Calculated properties

| compound | space group | case | method | remark | result | experiment |
|---|---|---|---|---|---|---|
| C$_{3}$H$_{9}$ClSi | P2$_{1}$/m, monoclinic | - | SG4 | doubtful | direction-averaged hole mass m$_{h}$ (harmonic mean) 2.183 m_0 | - |
| Sb$_{2}$S$_{3}$ | R$\bar{3}$c, rhombohedral | - | DFT (PBEsol) | doubtful: it relaxed to a cell whose proportions differ from the given one's by over 8% | direction-averaged hole mass m$_{h}$ (harmonic mean) 0.240 m_0; median of the energy distribution of optical transitions 2.716 eV | - |
| YSc4InN6 | P3m1 | - | DFT (PBEsol) | - | direction-averaged hole mass m$_{h}$ (harmonic mean) 0.394 m_0; modulus of rigidity (Hill average) 131.9 GPa; polycrystalline Young's modulus (Hill) 323.9 GPa; elastic stiffness constant C$_{11}$ 391.8 GPa; elastic stiffness constant C$_{12}$ 108.3 GPa | - |
| 4H-SiC | P63mc | +3% shear strain between [1-100] and [11-20] | DFT (PBEsol) | - | direction-averaged hole mass m$_{h}$ (harmonic mean) 0.686 m_0; E$_{strained}$ − E$_{unstrained}$ 5.546 meV per atom; τ$_{shear}$ 5.694 GPa | unstrained SiC (4H, P63mc): hole mass 1 m_e (300 K) |
| C10H8I2N2Pt | C2/c | at 1 GPa | HSE06+D3 | doubtful | direction-averaged hole mass m$_{h}$ (harmonic mean) 2.611 m_0 | - |
| Xe | P6$_{3}$/mmc, hexagonal | at 4.5 GPa | r²SCAN+D3(BJ)-ATM+SOC | - | direction-averaged hole mass m$_{h}$ (harmonic mean) 0.777 m_0 | - |
| KCaHgSb | P$\bar{4}$3m, cubic | - | DFT (LDA) | - | direction-averaged hole mass m$_{h}$ (harmonic mean) 0.271 m_0 | - |
| CO | Pnma, orthorhombic | at 1 GPa | r²SCAN+D3(BJ) | doubtful | direction-averaged hole mass m$_{h}$ (harmonic mean) 4.031 m_0 | - |
| BeMg$_{4}$Se$_{3}$Te$_{2}$ | Imm2, orthorhombic | - | DFT (r2SCAN) | doubtful | direction-averaged hole mass m$_{h}$ (harmonic mean) 0.798 m_0 | - |
| monoclinic Cu$_{2}$SiS$_{3}$ | Cc, monoclinic | - | DFT (r2SCAN) | - | direction-averaged hole mass m$_{h}$ (harmonic mean) 0.716 m_0 | - |
| Na$_{3}$Ca$_{3}$Sb$_{2}$Bi | P$\bar{6}$2m, hexagonal | - | SCAN+rVV10 | - | direction-averaged hole mass m$_{h}$ (harmonic mean) 0.304 m_0 | - |
| SeS | C2 | - | r²SCAN-L | - | direction-averaged hole mass m$_{h}$ (harmonic mean) 0.986 m_0 | - |